First-principles data

compound	case	theory	WBI(Te–O_ligand)	minimum Te=O Wiberg bond order	max WBI(Te–O_oxo)	lowest Wiberg index between tellurium and a hydroxo ligand	largest Te–hydroxide Wiberg bond order
TeO2(HO2)(OH)3²⁻ ion in water solution	octahedral, singlet, ligand bound by 1 O, protonated at O; ligand, in any protonation state: peroxide	ωB97M-V/SMD//B3LYP-D4 with no outer waters	0.43	0.83	0.86	0.51	0.53